Task: estimate the rev-vdW-DF2 result for the reaction BHCl* → BCl* + H* on Ni(111) (remark: this method missed its lab check).
Answer: reaction barrier measured from the adsorbed reactant 0.06 eV

Q: What does ωB97M-V//PBE0-D3(BJ) give for the gas-phase reaction TaBr5 + H2O → TaBr4(OH) + HBr (remark: not checked against measurements; the barrier from the reactants' complex may be much higher)?
A: The H_TS − ΣH(separated reactants) at 298 K, one step is 9.3 kJ mol⁻¹, the ΔG‡ (298 K, 1 bar), one step, relative to separated reactants is 52 kJ mol⁻¹, the ΔG‡ (500 K, 1 bar), one step, relative to separated reactants is 82 kJ mol⁻¹ and the ΔG‡ (700 K, 1 bar), one step, relative to separated reactants is 111 kJ mol⁻¹.

Task: estimate the ωB97M-V/SMD//B3LYP-D4 result for transition state 1 in the aqueous-phase Si–N scission of the SiCN model cluster Si(CH3)(NH2)2-NHSiH3 by HF (3 further explicit waters, etchant at 1 mol/L, associative path; at this point: Si-O forms).
Answer: Wiberg bond order (WBO) of the silicon–nitrogen bond to the leaving group 0.80, net atomic charge of the silicon centre from intrinsic atomic orbitals 1.67 e, IAO atomic charge on the departing N atom -1.18 e and Wiberg bond order (WBO) of the forming silicon–oxygen bond 0.17

Q: What does scalar-relativistic Hartree-Fock give for an isolated pair of neutral Nb and Tl atoms (lowest electronic state found, relative to the separate atoms) (remark: not checked against measurements)?
A: The pair interaction energy at an interatomic distance of 0.35 Å is 11114.3 eV, the pair interaction energy at an interatomic distance of 0.4 Å is 7652.7 eV, the pair interaction energy at an interatomic distance of 0.45 Å is 5346.8 eV, the pair interaction energy at an interatomic distance of 0.5 Å is 3820.1 eV, the pair interaction energy at an interatomic distance of 0.6 Å is 2105.2 eV and the pair interaction energy at an interatomic distance of 0.7 Å is 1235.6 eV.

Task: estimate the rev-vdW-DF2 result for an ordered monolayer of the thiol C2H6S (R-SH → RS* + ½ H2, R = ethyl) on bare W(110) (4.04 molecules per nm², 2 per cell) (remark: not checked against measurements).
Answer: grafting energy per molecule from the vapour onto the ungrafted surface (favourable when negative) -2.51 eV, area-normalised energy of reaction between the uncoated substrate and the vapour (negative when exothermic) -10.2 eV/nm² and substrate workfunction (WF) before SAM deposition 5.10 eV

Task: estimate the RPBE + Boltzmann transport result for hexagonal WC [P-6m2] (remark: the same calculation in r2SCAN missed its lab check).
Answer: electron mean free path λ along a at 295 K, from the ρλ product and the phonon-limited resistivity 19.7 nm, electron mean free path λ along c at 295 K, from the ρλ product and the phonon-limited resistivity 23.4 nm, current-weighted electron mean free path along the a axis at 295 K 22.3 nm and current-weighted electron MFP along c at 295 K 25.8 nm

Q: What does RPBE on rescaled rev-vdW-DF2 geometries give for a single Si-for-Al substitution 4.1 Å under the mixed Al–Co termination of CoAl(110) (remark: the same calculation in rev-vdW-DF2 missed its lab check on pure metals)?
A: The Si-for-Al substitution energy vs. solid silicon and aluminum is -0.06 eV.

Task: estimate the DFT (r2SCAN) result for a vacancy of Ga next to interstitial H in beta-Ga2O3 [C2/m] (charge -2, at a 4-fold site of Ga, 4-fold site of Ga and a 4-fold site of Ga, C1 symmetry, local vibrational mode: the highest of 2, mainly a stretch of O-H).
Answer: single-mode anharmonic fundamental ν_01 3436 cm-1, anharmonic first-overtone frequency 6679 cm-1, anharmonic v = 0 → 1 transition wavenumber on deuteration (H → D) 2538 cm-1, ν(H)/ν(D) (anharmonic) 1.354 and relative anharmonic correction to the harmonic frequency -5.1 %

Q: What does G0W0@r2SCAN + r2SCAN+rVV10 relaxation energies give for P at the Al position in AlIn3As4 [P-43m] (an ordered alloy) (remark: spin-orbit coupling matters here, and is left out; not converged with the cell's size; not checked against measurements)?
A: The (2+/+) thermodynamic transition level above the valence band edge is 0.72 eV.

Task: estimate the transition-state theory on optB88-vdW//r2SCAN+rVV10 result for the reaction HfCl4 → HfCl3* + Cl* at a full inhibitor layer of butanethiol (bound by BuSH + OH* → C4H9S* + H2O; 5.6 per nm²), less one molecule per cell, on Cu2O(100) with 5.6 bridging OH/nm² (model of native copper oxide) (1.43 nm² cell, gas at 10 Pa) (remark: not checked against measurements; from a constrained structure, not a true saddle; the top may be a constrained point on the way into the layer; with estimated vibrations).
Answer: base-10 logarithm of the unimolecular rate constant from the adsorbed state in s⁻¹ at 250 °C 2.8

Task: estimate the PBEsol on rescaled r2SCAN geometries result for a free-standing (110) nanofilm (thickness 0.67 nm) of Rh [Fm-3m] (5 atomic layers, with 9.8 H atoms/nm² adsorbed in an ordered layer on the top face, 300 K, current along [001]) (remark: not checked against measurements; functionals differ widely on its moments).
Answer: width-normalised Sharvin conductance G_Sh/W 10.1 G₀/nm, Sharvin conductance per unit cross section G_Sh/A 1.17 ×10¹⁵ S/m², specific ballistic conductance (G/A) divided by its bulk value 0.489, conductivity ratio σ/σ_bulk assuming equal, constant relaxation times 0.242 and G_bal/G_bal,clean along the same crystal direction 0.743

Q: What does rev-vdW-DF2 give for PH3 on a TiN(111) slab whose next N layer is fully exchanged for O (coverage 1.08 per nm², intact) (remark: not checked against measurements; an idealized termination)?
A: The electronic adsorption energy ΔE_ads, exothermic negative is -0.18 eV.

Task: estimate the transition-state theory on r2SCAN+rVV10 (no better than guessing on published processes) result for the initial uptake of trichloro(cyclopentadienyl)hafnium after the inhibitor acetylacetone (enol) (100 Pa; a full layer wherever it stays) on bare tungsten(110) versus amorphous SiO2, OH coverage 4.1 nm⁻² (precursor at 10 Pa) (remark: this method missed its lab check on sticking probabilities; first steps on ideal surfaces, not a film's selectivity; one patch of a glass that a learned potential made; the limits are for a further step that takes 1 s or no time; the slab has a lower form; this approach missed its lab check on selectivity; uptake on SiO2 may be too low; uptake on W(110) is rough).
Answer: lower bound on the orders of magnitude by which uptake is faster on W(110) than on SiO2 at 150 °C -21.2, lower bound on the orders of magnitude by which uptake is faster on W(110) than on SiO2 at 250 °C -17.7, lower bound on the orders of magnitude by which uptake is faster on W(110) than on SiO2 at 350 °C -16.8, upper limit of the common logarithm of the uptake rate on W(110) divided by that on SiO2, 150 °C -19.2, upper limit of the common logarithm of the uptake rate on W(110) divided by that on SiO2, 250 °C -15.4 and upper limit of the common logarithm of the uptake rate on W(110) divided by that on SiO2, 350 °C -12.8

Q: What does r2SCAN+rVV10 give for a free-standing (111) film of 5 cation layers cut from polar orthorhombic (Pca21) HfO2 (polar axis c, with 2 H2O taken up on each face per 45 Å² cell) (remark: not checked against measurements; includes the effect of the field from its faces' net charge)?
A: The half the slab's total excess 2D stress along the 7.11 Å lattice vector (tensile positive) is 0.56 N/m, the excess in-plane normal force per unit width per face perpendicular to the 7.11 Å cell edge (positive in tension) is 0.40 N/m and the absolute excess shear stress per surface along the 7.11 Å lattice vector is 0.54 N/m.

Task: estimate the RPBE//r2SCAN+rVV10 result for the reaction I* + H* → HI(g) (recombinative desorption) at neighbouring atoms of two dimers in one row (Ge-I and Ge-H) on otherwise H-covered Si(001) with a (2×1) reconstruction (2.36 nm² cell) (remark: r2SCAN+rVV10 missed its lab check on barriers; no saddle was found).
Answer: E_a 2.14 eV

Q: What does harmonic transition-state theory on optB88-vdW//rev-vdW-DF2 give for the surface reaction SiH3SiH2SiH2_ads → SiH2SiH2_ads + SiH3_ads at the Ni/Si-terminated (111) surface of NiSi (remark: the same calculation in rev-vdW-DF2 missed its lab check on barriers)?
A: The log₁₀ of the forward rate constant k_f (s⁻¹) at 200 °C is 4.5, the log₁₀ of the forward rate constant k_f (s⁻¹) at 300 °C is 5.8, the log₁₀ of the forward rate constant k_f (s⁻¹) at 400 °C is 6.6 and the 300 °C reverse rate constant per site at unit coverages, log10(k/s⁻¹) is -3.4.